Simulation summary

The reaction O-H* + Ru(PhEt)(Et-chd) → O-Ru(PhEt)(Et-chd·H)* (Ru(PhEt)(Et-chd) = (1-ethyl-1,4-cyclohexadiene)(ethylbenzene)ruthenium) at a full inhibitor layer of (dimethylamino)trimethylsilane (bound by SiMe3(NMe2) + H* → SiC3H9* + C2H7N; 0.7 per nm²) on methylated amorphous SiO2 with 2.8 Si-CH3/nm² and 1.4 OH/nm² (model of SiOCH) (cell footprint 1.45 nm²) was studied in ωB97M-V//r²SCAN+rVV10 (remark: not checked against measurements; a spectator ligand has slipped on or left its metal; crowded by its periodic images; one patch of a glass that a learned potential made; the slab may have a lower form), where its activation barrier (from the adsorbed state) equals 2.39 eV.

a single Ga dopant replacing a host atom 2.5 Å under the Mo(111) surface was studied in rev-vdW-DF2, where its height of Ga above the clean surface's top atoms equals -2.52 Å, its displacement of Ga from the lattice site equals 0.07 Å, its distance from Ga to the nearest Mo equals 2.59 Å, its Bader charge of Ga equals -0.10 e and its largest displacement of a host atom equals 0.08 Å.

Bis(ethylcyclopentadienyl)ruthenium adsorbed on a full inhibitor layer of N,N-dimethylaniline (bound by PhNMe2 → C8H10N* + ½ H2; 1.9 per nm²) on clean Ru(0001) (cell footprint 1.57 nm²) was studied in transition-state theory on r²SCAN+rVV10 (remark: not checked against measurements; with estimated vibrations), where its Arrhenius activation energy of molecular desorption (250 °C) equals 0.78 eV, its log10 of the prefactor of molecular desorption in s⁻¹ (250 °C) equals 18.2, its log10 of the rate constant of molecular desorption in s⁻¹ (150 °C) equals 8.9, its log10 of the rate constant of molecular desorption in s⁻¹ (250 °C) equals 10.7 and its log10 of the rate constant of molecular desorption in s⁻¹ (350 °C) equals 11.9.

Within HSE, a vacancy of Si next to a vacancy of Si in diamond cubic Si [Fd-3m] (charge -1, spin 1/2, about Cs symmetry, nucleus: Si with 4 Si at 2.36 to 2.40 Å, 4.32 Å from the atom with the most spin, mean of 2 alike) (remark: the ground state is unsure; may not be the lowest state of this charge; may be spin-contaminated; not the lowest state that a search found) is found to have a net spin on the atom (in its Voronoi cell) of 0.046 electrons, a net s spin on the atom (in its PAW sphere) of 0.004 electrons, a net p spin on the atom (in its PAW sphere) of 0.011 electrons and a net d spin on the atom (in its PAW sphere) of 0.002 electrons.

Reacted PH3 (split into PH2 (on Si and Ti) and H (on Si and Ti)) on TiSi2(001) (Strukturbericht C54, clean surface) (coverage 0.64 × 10¹⁴ cm⁻²) was studied in r²SCAN on r²SCAN+rVV10 geometries (remark: the thin slab distorts; the surface is metastable, as it has a lower form; other products may be lower), where its work function with the adsorbate equals 3.73 eV.

Within DD-r²SCAN + one-dimensional multiphonon theory with HSE06 coupling, Hf-site Bi (BiHf) in monoclinic hafnium(IV) oxide [P21/c] (net magnetization 0 μB (q = +1), 1 μB (q = 0)) (remark: one charge is never the lowest (negative U); the host also self-traps holes; other routes probably dominate; depends on where the coupling is taken; such values missed their lab check badly, and real capture can be far faster) is found to have a direct multiphonon capture cross-section at 300 K (hole capture at charge 0) of 1.1e-21 cm².

Within r²SCAN, an O atom (bonded to 3 Ga; 3.65 Å from the defect) at an O vacancy (charge 0; the missing O was bonded to 3 Ga; nearest metals Ga at 1.3 Å, Ga at 1.7 Å, Ga at 3.0 Å, Ga at 3.2 Å and Ga at 3.3 Å) in amorphous-phase Ga2O3 (remark: not checked against measurements; a learned potential made the glass; includes a lasting rearrangement of the glass; with the core hole its sign may differ) is found to have an initial-state O 1s binding-energy shift (relative to its element's mean in the defect-free film) of 0.80 eV and an initial-state O 1s binding-energy shift (relative to the same atom without the defect) of 0.41 eV.

Within GGA-PBEsol, Si3N4 [P63/m] (β-Si3N4-type structure, in uniaxial strain normal to (10-10), lateral lattice held) is found to have a true tensile stress (at 18% tensile strain) of 53.7 GPa and a true tensile stress (at 20% tensile strain) of 54.1 GPa.

an isolated pair of neutral Ni and Kr atoms (lowest electronic state found, positive if the Kr end is positive) was studied in scalar-relativistic r²SCAN, where its dipole moment (0.6 Å apart) equals 0.37 D, its dipole moment (0.7 Å apart) equals 1.25 D, its dipole moment (0.8 Å apart) equals 2.07 D, its dipole moment (0.9 Å apart) equals 0.57 D, its dipole moment (1 Å apart) equals -0.61 D and its dipole moment (1.1 Å apart) equals -1.25 D.

Within RPBE//rev-vdW-DF2, CH4* dissociation to CH3* + H* on the HfN(100) surface exposing both Hf and N (remark: not checked against measurements; the program warned about an electronic state) is found to have a reaction energy (each species adsorbed separately) of -0.30 eV.

HBr on hydroxylated monoclinic ZrO2(-111) with 4.5 bridging OH per nm² (coverage 0.75 per nm², reacted: split into Br (on Zr) and H (on O), 1 Br-H bond opened) was studied in r²SCAN+rVV10 (remark: not checked against measurements; other products may be lower), where its reactive adsorption energy from the gas (negative if exothermic) equals -1.92 eV.

Within r²SCAN, glide on (111) with slip vector 1/2[1-10] in metallic silver [Fm-3m] (remark: not checked against measurements) is found to have a unstable stacking fault energy (also relaxed sideways) of 103 mJ/m² and a fraction of the slip at the energy's maximum (also relaxed sideways) of 0.26.

N-doped tetragonal (P42/nmc) Hf0.5Zr0.5O2 with N on 9.38% of anion sites and charge-compensating O vacancies on 4.69% of O sites (stress-free, Hf16Zr16O55N6 SQS supercell, one configuration) was studied in r²SCAN (remark: the same calculation in r2SCAN+rVV10 missed its lab check; a more distorted form of the stress-free polar phase is lower), where its energy relative to the polar Pca21 phase equals -44.0 meV per formula unit.

an intermediate in the mechanism of Rh(SiH3)(CO)2 + CH3CHCH2 formation from Rh(CH2CHCH2)(CO)2 + SiH4 by vapor-phase silylation (singlet spin state, its reacting bonds limited to the old rhodium–carbon and the new rhodium–silicon) was studied in r²SCAN-D4//ωB97X-D3(BJ) (remark: not checked against measurements), where its enthalpy at 298 K relative to the separated reactants equals -22.7 kJ/mol.

Si-site Y (YSi) in 4H-carborundum [P63mc] (4H polytype, charge 0, spin 1/2, on the quasi-cubic site of Si, about Cs symmetry, nucleus: Si with 4 C at 1.87 to 1.89 Å, 4.46 Å from the atom with the most spin, mean of 2 alike) was studied in PBEsol on HSE06 geometries (remark: rough, as it's sensitive to the k-mesh; the isotropic part lacks core polarization), where its isotropic ²⁹Si hyperfine coupling a equals -0.45 MHz and its axial ²⁹Si hyperfine coupling b (A∥ = a + 2b) equals -2.62 MHz.

MoOF4 adsorbed on a full inhibitor layer of acetic acid (bound by AcOH + OH* → C2H3O2* + H2O; 5.4 per nm²), less one molecule per cell, on amorphous Al2O3 with 7.2 OH/nm² (1.11 nm² periodic slab, gas held at 10 Pa) was studied in transition-state theory on HSE06-D3(BJ)//r²SCAN+rVV10 (remark: not checked against measurements; a better pose may have been missed; one patch of a glass that a learned potential made; the reference layer relaxed to a lower form; the slab has a lower form; with estimated vibrations), where its log10 of the equilibrium fractional coverage by the intact molecule, ignoring reactions (400 °C) equals -6.3.

Within HSE, the complex formed by Zn-site Al and a Zn vacancy (AlZn–VZn) in indium gallium zinc oxide [P2/m] (Ga and Zn ordered in rows, charge 0, spin 1/2, about C1 symmetry, nucleus: O with 3 In at 2.10 Å, 3.1 Å from the atom with the most spin) (remark: this charge is never the stable one) is found to have an isotropic ¹⁷O hyperfine coupling a of -7.83 MHz, an axial ¹⁷O hyperfine coupling b (A∥ = a + 2b) of -5.49 MHz, a quadrupole coupling eQVzz/h of ¹⁷O of 3.34 MHz, a field-gradient asymmetry η of 0.19, a net spin on the atom (in its Voronoi cell) of 0.030 electrons and a net s spin on the atom (in its PAW sphere) of 0.001 electrons.

Within LDA, m-ZrO2 (space group P21/c) with substitutional V at 12.5% of cation sites and N at 6.25% of anion sites (stress-free, Zr28V4O60N4 SQS supercell, one configuration) is found to have a mean static permittivity (at fixed strain) of 26.2, a lowest principal static permittivity (at fixed strain) of 17.3, a middle principal static permittivity (at fixed strain) of 22.8 and a highest principal static permittivity (at fixed strain) of 38.5.

the third transition state in the aqueous cleavage of the Si-O bond of Si(OPO(OH)2)(OSiH3)2-OSiH3 (a cluster model of SiO2) by H3PO4 (3 further explicit waters, etchant at 1 mol/L, associative path; at this point: Si-O breaks) was studied in B3LYP-D4/C-PCM, where its Si-O distance (bond to the leaving group) equals 2.156 Å and its magnitude of the imaginary frequency equals 72 cm-1.

Within HSE, Al-site In near the a-Al2O3/a-InGaZnO4 interface (1.4 Å into the amorphous Al2O3 from interface 1, at a site bonded to 4 O, Fermi level at the VBM of amorphous InGaZnO4, against tetragonal In and fcc Al) (remark: one site in one model; a hybrid's energy for a metal is a doubtful reference; not checked against measurements) is found to have a formation energy (charge 0) of 3.98 eV.

an unsupported 8-cation-layer (110) slab cleaved from ferroelectric o-Hf0.5Zr0.5O2 (Pca21) (polarization along the c axis, alternating Hf/Zr layers, coverage of 3 HCl per 37 Å² on each surface) was studied in r²SCAN+rVV10 (remark: not checked against measurements), where its mean bond length of Cl bound to 1 cation (at the surface) equals 2.53 Å, its mean Bader charge of Cl bound to 1 cation (at the surface) equals -0.66 e, its mean bond length of Cl bound to 2 cations (at the surface) equals 2.60 Å, its mean Bader charge of Cl bound to 2 cations (at the surface) equals -0.68 e, its mean bond length of O bound to 3 cations (at the surface) equals 2.08 Å and its mean Bader charge of O bound to 3 cations (at the surface) equals -1.30 e.

the isolated neutral Ar–Lu diatomic system (zero of energy at infinitely separated atoms, lowest electronic state obtained) was studied in scalar-relativistic LDA (remark: not checked against measurements), where its interaction energy (0.7 Å apart) equals 548.4 eV, its interaction energy (0.8 Å apart) equals 336.2 eV, its interaction energy (0.9 Å apart) equals 210.0 eV, its interaction energy (1 Å apart) equals 134.9 eV, its interaction energy (1.1 Å apart) equals 89.25 eV and its interaction energy (1.2 Å apart) equals 59.91 eV.

Within optB88-vdW//rev-vdW-DF2, TiF2 on Si/Ti-terminated Ti5Si3(0001) (remark: the same calculation in rev-vdW-DF2 missed its lab check; the program warned about an electronic state) is found to have a formation energy (against Ti(s), HF(g) and H2(g)) of -4.74 eV.

gaseous Ti(NMe2)2 (name: bis(dimethylamido)titanium) was studied in ωB97M-V//ωB97X-D3(BJ), where its Ti 4s share of the extra electron's orbital in the relaxed anion equals 54 %, its Ti 3d share of the extra electron's orbital in the relaxed anion equals 21 %, its share of the extra electron's orbital in the relaxed anion that lies outside the free atoms' occupied shells equals 21 % and its root-mean-square radius of the extra electron's orbital in the relaxed anion equals 2.8 Å.